First-principles data

W₄Re₃MoSn₄ (space group Amm2) by PBEsol → bulk modulus B 172 GPa
MgIn₈ (space group I4/mmm) by HSE06 → bulk modulus B 40 GPa
Sc2N (space group I41/amd) by PET-OMAD-S (machine-learned potential) → bulk modulus B 109 GPa
MgCu₉Sn₂ (space group R3̄m) by SevenNet-0 (machine-learned potential) → bulk modulus B 101 GPa
ordered In₀.₆Al₀.₄P₀.₈As₀.₂ (space group Imm2) by PET-MAD-S 1.6 (machine-learned potential) → bulk modulus B 68 GPa
ordered Hf₀.₅Zr₂.₅Fe₄In (space group C2/m) by PET-OMat-S (machine-learned potential) → bulk modulus B 146 GPa
WCr₅ (space group P1̄) by PBEsol → bulk modulus B 285 GPa
Mg₅Rh₄Pt (space group P4/mmm) by PBEsol → bulk modulus B 129 GPa
Sc16SeS (space group P-62m) by PET-MAD-S 1.6 (machine-learned potential) → bulk modulus B 61 GPa
SrMg₂SnSi (space group I4mm) by PBEsol → bulk modulus B 47 GPa
La₂Y₂PtCu₃ (space group Pmm2) by PBEsol → bulk modulus B 71 GPa
MgLaPdAg (space group R3m) by PBEsol → bulk modulus B 67 GPa
AcCN₂F (space group P2₁/m) by SevenNet-0 (machine-learned potential) → bulk modulus B 67 GPa
Sc₄RhPd₂Ag (space group R3̄m) by PBEsol → bulk modulus B 120 GPa
Cs₂AuCuTeSe (space group P1) by r2SCAN → bulk modulus B 14 GPa
ordered Mg₀.₅Hg₀.₅GaAlS₃Se (space group P1) by PET-OMat-S (machine-learned potential) → bulk modulus B 37 GPa